Computed values

We ran AM05 on a (110)-oriented surface of Mg3Y4Ru2 (space group #10) (slab thickness = 3.4 Å) and found that its density of states within about 0.2 eV of the Fermi energy is 0.855 states/eV per atom.
We ran PBEsol on AlGa2B3N6 (space group #157) and found that its Vickers hardness (empirical model) is 21.28 GPa, its polycrystalline longitudinal sound velocity is 9.688 km/s, its transverse sound velocity vt of the polycrystalline aggregate is 5.508 km/s and its θD from the mean sound velocity is 895.8 K.
When Hg_Al (next to 1 In and 3 Se) in ordered In0.25Ga0.5Al0.25Se (space group #156) (1 out of 6) is calculated with r2SCAN+D3(BJ), the length of lattice vector a is 3.837 angstrom, the lattice parameter c is 32.36 angstrom, the mean distance between the dopant and its 4 nearest neighbours is 2.711 angstrom and the volume change per atom is -0.129 %.
When a (110)-oriented surface of Y5Zn (space group #123) (slab thickness = 10.0 Å) is calculated with vdW-DF3-opt1, the density of states within about 0.2 eV of the Fermi energy is 1.686 states/eV per atom.
When Li_In in face-centered tetragonal indium metal (1 out of 32) is calculated with PBEsol, the ΔE_sub is -0.50 eV.
When YPdZn (space group P-62m) is calculated with HSE06 (remark: doubtful: it includes the strain energy of another functional's geometry), the E_f is -0.85 eV atom⁻¹.
We ran PBEsol on neutral Ta_Mo (next to 3 C and 3 N) in Ta2Mo2CN3 (space group #156) (simulation box of 32 atoms) and found that its density of states within about 0.4 eV of the Fermi energy is 0.314 states/eV per atom.
We ran MS-B86bl on a (010)-oriented surface of Ti4MoBi (space group #12) (slab thickness = 6.8 Å) (remark: doubtful: it includes the strain energy of another functional's geometry) and found that its E_surf is 1.89 J m⁻².